Computed values

vdW-DF2 predicts that tetragonal Fe₂MnGeN(1 0 0) in I4/mcm (5.1 Å thick) (remark: not the ground state; doubtful: it includes the strain energy of another functional's geometry) has a surface energy per unit area of 0.85 J/m2.
DFT (r2SCAN) gives rhombohedral Mn-Ga compound Mn₃Ga₄(0001) in R3̄m (13.0 Å thick) (remark: doubtful: it includes the strain energy of another functional's geometry) a surface energy per unit area of 1.41 J/m2.
hybrid DFT (HSE06) predicts that rhombohedral lead cadmium telluride Pb₃CdTe₄(112̄0) in R3̄m (4.5 Å thick) has a surface energy per unit area of 0.13 J/m2.
hybrid DFT (HSE06) predicts that tetragonal Ru-Pt compound RuPt₃(1 1 0) in P4/mmm (3.9 Å thick) (remark: doubtful: it includes the strain energy of another functional's geometry) has a surface energy per unit area of 2.27 J/m2.
DFT (r2SCAN) predicts that orthorhombic Mg₂CdSe₂Te(1 0 0) in Cmc2₁ (6.5 Å thick) has a surface energy per unit area of 0.48 J/m2.
PET-OMAD-S (machine-learned potential) gives orthorhombic Hf-Pd-Cu compound HfPd₂Cu(1 0 0) in Pmmn (4.5 Å thick) a surface energy per unit area of 1.58 J/m2.
PBEsol+D3(BJ) predicts that tetragonal CdGeN₂(1 1 0) in I4̄2d (6.9 Å thick) (remark: doubtful: it includes the strain energy of another functional's geometry) has a surface energy per unit area of 1.98 J/m2.
HISS predicts that the (010) surface of Mg2CdO3 in Cc (5.0 Å film) (remark: doubtful: it includes the strain energy of another functional's geometry) has a surface energy per unit area of 1.22 J/m2.
SG4 predicts that tetragonal SrCuSF(1 0 0) in P4/nmm (9.7 Å thick) (remark: doubtful: it includes the strain energy of another functional's geometry) has a surface energy per unit area of 0.60 J/m2.
WC gives orthorhombic cesium copper sulfide CsCuS(1 0 0) in Cmcm (10.5 Å thick) (remark: doubtful: it includes the strain energy of another functional's geometry) a surface energy per unit area of 0.23 J/m2.
vdW-DF-cx gives tetragonal calcium scandium selenide CaScSe₂(1 0 0) in P4/nmm (4.0 Å thick) (remark: doubtful: it includes the strain energy of another functional's geometry) a surface energy per unit area of 0.97 J/m2.
r²SCAN+rVV10 gives monoclinic nickel gallium phosphide Ni₂GaP(0 0 1) in P2₁/c (7.8 Å thick) a surface energy per unit area of 2.12 J/m2.
PET-OMat-S (machine-learned potential) gives the (100) surface of Mg2ScCu in I4/mmm (6.7 Å film) a surface energy per unit area of 0.98 J/m2.
PET-OMat-S (machine-learned potential) predicts that orthorhombic scandium nickel phosphide ScNiP(0 1 0) in Pnma (7.4 Å thick) has a surface energy per unit area of 1.78 J/m2.
DFT (PBEsol) predicts that the (11-20) surface of PtAgCu2 in R-3m (6.8 Å film) has a surface energy per unit area of 1.75 J/m2.
WC gives orthorhombic Mg-Ti-Au compound MgTiAu₄(0 1 0) in Cmmm (12.9 Å thick) (remark: doubtful: it includes the strain energy of another functional's geometry) a surface energy per unit area of 1.98 J/m2.